Formula & Space group & System & Method & Result \\
\hline
tetragonal K$_{3}$Ta$_{2}$NbO$_{9}$ & P4/mmm & +2% biaxial strain in the (110) plane & MACE-MPA-0 (machine-learned potential) & strain energy 10.80 meV atom⁻¹; ⟨σ$_{∥}$⟩ (tension positive) 6.386 GPa \\
rhombohedral Sr$_{5}$Al$_{9}$ & R$\bar{3}$m & -2% biaxial strain in the (0001) plane & PET-OMAD-S (machine-learned potential) & strain energy 5.207 meV atom⁻¹; ⟨σ$_{∥}$⟩ (tension positive) -1.788 GPa \\
CuAu-I ordered In$_{0.5}$Ga$_{0.5}$As & P$\bar{4}$m2 & +3% uniaxial strain along [110] & PBE+D3(BJ) & strain energy 4.129 meV atom⁻¹; uniaxial stress σ (positive in tension) 1.774 GPa \\
Tl4O3 & - & sheet, +2% biaxial strain in its plane & PET-MAD-S 1.6 (machine-learned potential) & strain energy 2.362 meV atom⁻¹; mean in-plane 2D stress (positive = tensile) 0.916 N/m \\
orthorhombic ordered Ti$_{0.5}$Hf$_{0.5}$ & Pmm2 & +1% uniaxial strain along [100] & PET-OMat-S (machine-learned potential) & strain energy 0.895 meV atom⁻¹; uniaxial stress σ (positive in tension) 1.473 GPa \\
chalcopyrite CuGaSe$_{2}$ & I$\bar{4}$2d & +2% uniaxial strain along [110] & PBEsol & strain energy 2.148 meV atom⁻¹; uniaxial stress σ (positive in tension) 1.634 GPa \\
ZrNb5 & P2/m & +0.75% uniaxial strain along [010] & ADP (force field) & strain energy 0.334 meV atom⁻¹; uniaxial stress σ (positive in tension) 0.790 GPa \\
La2O2Se & P-3m1 & -3% biaxial strain in the (0001) plane, other dimensions held & PET-OMat-S (machine-learned potential) & strain energy 26.78 meV atom⁻¹; ⟨σ$_{∥}$⟩ (tension positive) -7.426 GPa \\